First-principles data

Within MACE-MPA-0 (machine-learned potential), Ti4SnBiN2 [P-6m2] is found to have a volume per atom of 15.0 Å^3/atom.
Within DFT (PBEsol), Au4Ba3Cd3Mg [Cm] is found to have a volume per atom of 26.2 Å^3/atom.
Lu2O5Ti [Cmcm] was studied in hybrid DFT (HSE06), where its volume per atom equals 13.9 Å^3/atom.
Within MACE-MPA-0 (machine-learned potential), Ba4Br2ClCu2IO4 [Amm2] is found to have a volume per atom of 24.5 Å^3/atom.
Fe2NiPt [I4/mmm] was studied in PET-OMat-S (machine-learned potential), where its volume per atom equals 12.6 Å^3/atom.
Within DFT (PBEsol), MoTa4V [I4/mmm] is found to have a volume per atom of 16.5 Å^3/atom.
O6Pt2Sn [C2/m] was studied in r²SCAN+D3(BJ)-ATM, where its volume per atom equals 12.2 Å^3/atom.
Within DFT (r2SCAN), Nb4Pd4Si3Ge [Pm] is found to have a volume per atom of 15.3 Å^3/atom.
MoO4Zr [Cmmm] was studied in MACE-MPA-0 (machine-learned potential), where its volume per atom equals 12.9 Å^3/atom.
HgMoNi2 [P4/mmm] was studied in SG4, where its volume per atom equals 13.9 Å^3/atom.
Within DFT (PBEsol), Al4CoRhRu2 [R3m] is found to have a volume per atom of 12.7 Å^3/atom.
Within MACE-MPA-0 (machine-learned potential), Ag2Li3O4 [C2/m] is found to have a volume per atom of 11.4 Å^3/atom.